DFT results

zinc blende GaN with Be on 16.7% of the cation sites and Sn on 16.7% of the cation sites, stress-free, one quasi-random Ga32Be8Sn8N48 cell | r2SCAN+rVV10 | cell volume per cation: 22.49 Å3
amorphous InGaZnO4 of low density (5.53 g/cm³), In atom (neighbours O at 2.14, 2.16, 2.18, 2.22 and 2.31 Å; nearest metal Ga at 3.11 Å; 2.08 Å from the defect) at an O vacancy (charge +1; the missing O was bonded to 2 In and 1 Zn; nearest metals In at 2.1 Å, In at 2.1 Å, Zn at 2.7 Å, Zn at 3.6 Å and Zn at 3.7 Å) | LAK on r2SCAN geometries (remark: a learned potential made the glass; it may ionize in a larger cell; this form is never the stable one in HSE06) | atomic s spin population ρs in the PAW sphere: 0.053 electrons | p-projected spin density integrated over the atomic PAW sphere: 0.036 electrons | d spin density integrated over the atom's PAW sphere: 0.005 electrons